Calculated properties

formula	space group	case	theory	remark	result
BiO3Sc	#9	[001] axis strained uniaxially by +0.75%	DFT-r2SCAN	doubtful	harmonic average of the effective mass of holes over crystal directions 1.790 mₑ
hexagonal O3W	#191	under +1.12% shear between [1-100] and [0001]	SOGGA	doubtful	harmonic average of the effective mass of holes over crystal directions 1.853 mₑ
BeCdHgS3	#44	-	rSCAN	-	harmonic average of the effective mass of holes over crystal directions 0.360 mₑ
AsO3Sc	#160	-	DFT-PBEsol	-	harmonic average of the effective mass of holes over crystal directions 1.807 mₑ; arithmetic mean of the Voigt and Reuss shear moduli 30.77 GPa; E_VRH 82.88 GPa; C11 180.8 GPa; C12 105.5 GPa
SnGeS2Se2	Cm	-	rev-vdW-DF2	-	harmonic average of the effective mass of holes over crystal directions 0.567 mₑ
FeHf2PtSb2	#122	under biaxial strain of +2.4% in the (001) plane, other dimensions fixed	DFT-PBEsol	doubtful	harmonic average of the effective mass of holes over crystal directions 0.402 mₑ
GeO8Pb5	#2	-	LAK	doubtful	harmonic average of the effective mass of holes over crystal directions 1.738 mₑ
Mo4Te7Se	Cm	-	r2SCAN+rVV10	-	harmonic average of the effective mass of holes over crystal directions 1.582 mₑ
anti-La2O3-type Mg3N2	-	-1.5% biaxial strain parallel to (11-20)	TM	-	harmonic average of the effective mass of holes over crystal directions 0.414 mₑ; ΔE vs. the undeformed cell 3.486 meV/atom; average in-plane stress (tensile positive) -3.177 GPa
CdP2Sn	#115	-	mTASK	-	harmonic average of the effective mass of holes over crystal directions 0.201 mₑ; median ħω of optical transitions 5.033 eV
BaO8Se2Tl2	#166	under +3.6% shear between [0001] and [11-20]	DFT-HSE06	doubtful	harmonic average of the effective mass of holes over crystal directions 2.419 mₑ
ordered In0.5Sc0.5N	#164	at the lattice parameters of GaScN2	rev-vdW-DF2	-	harmonic average of the effective mass of holes over crystal directions 0.903 mₑ; arithmetic mean of the Voigt and Reuss shear moduli 42.04 GPa; E_VRH 119.8 GPa; C11 315.0 GPa; C12 309.1 GPa